Compound, Case, Method, Result
gaseous SbCl5, name: antimony pentachloride, ωB97M-V//ωB97X-D3(BJ), Cl 3p share of the extra electron's orbital in the relaxed anion 61 %; Sb 5s share of the extra electron's orbital in the relaxed anion 26 %; Sb 5p share of the extra electron's orbital in the relaxed anion 10 %; root-mean-square radius of the extra electron's orbital in the relaxed anion 2.4 Å
gaseous GeCl3(OAc), name: (acetato)trichlorogermane, ωB97M-V//ωB97X-D3(BJ), Cl 3p share of the extra electron's orbital in the relaxed anion 47 %; Ge 4s share of the extra electron's orbital in the relaxed anion 30 %; Ge 4p share of the extra electron's orbital in the relaxed anion 14 %; O 2p share of the extra electron's orbital in the relaxed anion 4 %; root-mean-square radius of the extra electron's orbital in the relaxed anion 2.2 Å
gaseous ClCN, name: cyanogen chloride, ωB97M-V//ωB97X-D3(BJ), Cl 3p share of the extra electron's orbital in the relaxed anion 47 %; C 2s share of the extra electron's orbital in the relaxed anion 26 %; C 2p share of the extra electron's orbital in the relaxed anion 14 %; N 2p share of the extra electron's orbital in the relaxed anion 7 %; share of the extra electron's orbital in the relaxed anion that lies outside the free atoms' occupied shells 5 %; root-mean-square radius of the extra electron's orbital in the relaxed anion 1.7 Å
gaseous SnCl4(NMe3), name: tetrachloro(trimethylamine)tin, ωB97M-V//ωB97X-D3(BJ), Cl 3p share of the extra electron's orbital in the relaxed anion 44 %; Sn 5s share of the extra electron's orbital in the relaxed anion 37 %; Sn 5p share of the extra electron's orbital in the relaxed anion 8 %; N 2p share of the extra electron's orbital in the relaxed anion 5 %; root-mean-square radius of the extra electron's orbital in the relaxed anion 2.4 Å
gaseous SnCl2(OtBu), name: (tert-butoxo)dichlorotin, ωB97M-V//ωB97X-D3(BJ), Cl 3p share of the extra electron's orbital in the relaxed anion 32 %; Sn 5s share of the extra electron's orbital in the relaxed anion 31 %; Sn 5p share of the extra electron's orbital in the relaxed anion 25 %; O 2p share of the extra electron's orbital in the relaxed anion 6 %; root-mean-square radius of the extra electron's orbital in the relaxed anion 2.2 Å